Simulation summary

Q: What does BLYP give for the (110) surface of bcc Fe (Im-3m) (6.0 Å film)?
A: The surface energy is 2.0 J/m2.
In experiments on Fe (δ, Im-3m), the mean surface energy is 1.91 J/m² (at melting point, in argon, zero creep).

Q: What does r²SCAN give for the (100) surface plane of orthorhombic PdNiGe (Pmn2₁, #31) (thickness t = 3.9 Å) (remark: doubtful: it includes the strain energy of another functional's geometry)?
A: The surface energy is 1.5 J/m2.

Task: estimate the GGA-PBEsol result for the (010) surface plane of monoclinic VMoGe₄ (P2₁/m, #11) (thickness t = 5.2 Å) (remark: doubtful: it includes the strain energy of another functional's geometry).
Answer: surface energy 1.9 J/m2

Q: What does PET-MAD-S 1.6 (machine-learned potential) give for the (112̄0) surface plane of rhombohedral In₂Ga₂PAs₃ (R3m, #160) (thickness t = 6.1 Å)?
A: The surface energy is 0.6 J/m2.